Simulation summary

| compound | case | method | remark | result |
|---|---|---|---|---|
| amorphous oxide with a metal composition of In:Ga:Zn = 1:3:6 | Zn atom (bonded to 4 O; 3.79 Å from the defect) at an O vacancy holding one H (charge -1; as H on metal; the missing O was bonded to 1 In, 1 Ga and 2 Zn; nearest metals Zn at 1.9 Å, Zn at 2.0 Å, Ga at 2.0 Å, In at 2.2 Å and Zn at 2.8 Å) | LAK on r2SCAN geometries | such values missed their lab check; a learned potential made the glass; it may ionize in a larger cell; metals trap two of the electrons, and in HSE06 such forms are almost never as stable as charge +1 | ⁶⁷Zn NQCC (C_Q) 27.0 MHz |
| amorphous gallium-zinc oxide (2:1 Ga:Zn) | Zn atom (bonded to 4 O; 3.42 Å from the defect) at an O vacancy (charge 0; the missing O was bonded to 3 Ga; nearest metals Ga at 1.4 Å, Ga at 1.6 Å, Ga at 2.0 Å, Zn at 3.4 Å and Ga at 3.5 Å) | r²SCAN | such values missed their lab check; a learned potential made the glass; the sign means little, as η is near 1 | ⁶⁷Zn NQCC (C_Q) -19.5 MHz; electric-field-gradient (EFG) asymmetry η 0.94 |